When Mo(CO)6 adsorbed on a full inhibitor layer of pyridine (bound by pyridine → C5H4N* + ½ H2; 4.5 per nm²), less one molecule per cell, on bare TiN(100) (1.78 nm² cell) is calculated with r2SCAN+rVV10 (remark: its electronic state is in doubt), the shortest distance from the molecule's O to an inhibitor's H is 2.34 Å, the precursor Mo height above the top non-hydrogen atom of the undisturbed layer is 2.8 Å and the sum of the Bader net atomic charges over the adsorbed molecule is -0.12 e.
We ran transition-state theory on rev-vdW-DF2//r2SCAN+rVV10 on the reaction HfCp2Me2 → C12H15Hf* + H* (by C-H scission; HfCp2Me2 = bis(cyclopentadienyl)dimethylhafnium) at a full inhibitor layer of acetic acid (bound by AcOH → C2H3O2* + ½ H2; 7.6 per nm²), less one molecule per cell, on clean Ru(0001) surface (1.57 nm² cell, gas at 10 Pa) (remark: not checked against measurements; a higher saddle may lie on the way; a product has no bond to the surface, and might desorb; from a constrained structure, not a true saddle; includes a rearrangement of the surface; other bonds change too; the inhibitors move aside, over an unknown barrier; with estimated vibrations) and found that its log10 of the net rate per site in s⁻¹ at 150 °C, ignoring competing reactions is -32.7, its log10 of the net rate per site in s⁻¹ at 250 °C, ignoring competing reactions is -27.1 and its log10 of the net rate per site in s⁻¹ at 350 °C, ignoring competing reactions is -23.3.
We ran rev-vdW-DF2//r2SCAN+rVV10 on the reaction HfCl4 → HfCl3* + Cl* at a full inhibitor layer of 1,2,4-triazole (bound by triazole + OH* → C2H2N3* + H2O; 4.2 per nm²), less one molecule per cell, on amorphous HfO2 with 6.7 OH per nm² (1.19 nm² cell) (remark: not checked against measurements; an unconfirmed saddle; one patch of a glass that a learned potential made) and found that its E_TS relative to the separated reactants is -0.17 eV, its activation energy E_a referenced to the adsorbed state is 1.07 eV and its change in transition-state energy on inhibition, inhibited minus uninhibited, most favourable site on each surface is 1.59 eV.
When the reaction HfCl4 → HfCl3* + Cl* at a full inhibitor layer of imidazole (bound by imidazole → C3H3N2* + ½ H2; 6.1 per nm²) on clean W(110) surface (1.48 nm² cell, gas at 10 Pa) is calculated with transition-state theory on optB88-vdW//r2SCAN+rVV10 (remark: not checked against measurements; the inhibitors move aside, over an unknown barrier; with estimated vibrations), the lg(k/s⁻¹) for the reaction starting from the adsorbed state, 250 °C is -4.3.
We ran transition-state theory on r2SCAN+rVV10 on the reaction O-H* + Mo(MeCp)(CO)2(NO) → O-Mo(CO)2(NO)* + MeCpH (Mo(MeCp)(CO)2(NO) = dicarbonyl(methylcyclopentadienyl)(nitrosyl)molybdenum) at a full inhibitor layer of (dimethylamino)trimethylsilane (bound by SiMe3(NMe2) + H* → SiC3H9* + C2H7N; 2.8 per nm²), less one molecule per cell, on amorphous SiO2 with 4.1 OH per nm² (1.45 nm² cell, gas at 10 Pa) (remark: not checked against measurements; from a constrained structure, not a true saddle; includes a rearrangement of the surface; one patch of a glass that a learned potential made; the slab has a lower form; with estimated vibrations) and found that its log10(k_rev/s⁻¹) at 250 °C is 9.1.
We ran transition-state theory on optB88-vdW//r2SCAN+rVV10 on the reaction Ru(EtCp)2 → C14H17Ru* + H* (by C-H scission; Ru(EtCp)2 = bis(ethylcyclopentadienyl)ruthenium) at a full inhibitor layer of butyl(dimethylamino)dimethylsilane (bound by SiMe2(nBu)(NMe2) → SiC8H20N* + ½ H2; 1.3 per nm²) on clean Cu(111) surface (1.48 nm² cell, gas at 10 Pa) (remark: not checked against measurements; an unconfirmed saddle; with estimated vibrations) and found that its Arrhenius activation energy for reaction from the adsorbed state (250 °C) is 1.78 eV, its lg(k/s⁻¹) for the reaction starting from the adsorbed state, 250 °C is -3.3, its log10(k_rev/s⁻¹) at 250 °C is 2.7 and its base-10 logarithm of the reactive sticking coefficient, 250 °C is -12.0.